Simulation summary

compound  space group  system  theory  d(Al–O) of the most stretched bond at compressive strain εc = 0% [Å]  d(Al–O) of the most stretched bond at compressive strain εc = 0.8% [Å]  d(Al–O) of the most stretched bond at compressive strain εc = 2% [Å]  d(Al–O) of the most stretched bond at compressive strain εc = 4% [Å]  d(Al–O) of the most stretched bond at compressive strain εc = 6% [Å]  d(Al–O) of the most stretched bond at compressive strain εc = 8% [Å]
alumina  No. 167  corundum phase, [2-1-10] compression, transverse and shear stresses relaxed  DFT-r2SCAN  1.967  1.973  1.982  2.000  2.021  2.051